Computed values

formula & space group & functional & volume [Å3/atom] \\
\hline
orthorhombic CaAu$_{2}$SiS$_{4}$ & No. 23 & DFT (r2SCAN) & 23.4 \\
Ni2Cu2In3 & Fmm2 & DFT (r2SCAN) & 15.1 \\
rhombohedral Ca$_{2}$BiS & No. 166 & DFT (PBEsol) & 26.8 \\
Co3RhAs4S4 & R3 & DFT (r2SCAN) & 14.8 \\
hexagonal CuAg$_{3}$ & No. 194 & DFT (r2SCAN) & 16.0 \\
InAl4PAs4 & Cm & PET-OMAD-S+D3(BJ) (machine-learned potential) & 22.6 \\
SbSeCl & R-3m & r2SCAN+D3(BJ) & 28.2 \\
monoclinic Sn$_{2}$SiGeN$_{4}$ & No. 8 & DFT (PBEsol) & 13.1 \\
tetragonal Hf$_{2}$Pt$_{2}$InSb & No. 122 & r2SCAN+D3(BJ) & 21.1 \\
rhombohedral Cs$_{3}$RbSc$_{4}$S$_{8}$ & No. 160 & MACE-MPA-0 (machine-learned potential) & 26.0 \\
ThZr2O6 & C2/m & DFT (PBEsol) & 14.4 \\
AcLaTl2Te3Se & Pm & SevenNet-l3i5 (machine-learned potential) & 39.0 \\
orthorhombic Rb$_{2}$Tl$_{3}$AgO$_{2}$S & No. 25 & DFT (r2SCAN) & 29.6 \\
rhombohedral lithium indium diselenide & No. 166 & DFT (r2SCAN) & 21.7 \\
TiSi3O8 & P3m1 & DFT (r2SCAN) & 18.6 \\
monoclinic Cd$_{8}$Hg$_{2}$TeS$_{3}$Se$_{6}$ & No. 6 & DFT (PBEsol) & 27.9 \\